| crystal | symmetry | case | method | remark | maximum zone-center phonon frequency (no LO-TO splitting) [cm⁻¹] |
|---|---|---|---|---|---|
| Cd4Hg2STe5 | P3m1 | +2% biaxial strain in the (0001) plane, other dimensions held | GGA-PBEsol | without LO-TO splitting | 251 |
| orthorhombic KMg3ZnPAs2 | Pmm2, orthorhombic | - | r²SCAN | without LO-TO splitting | 334 |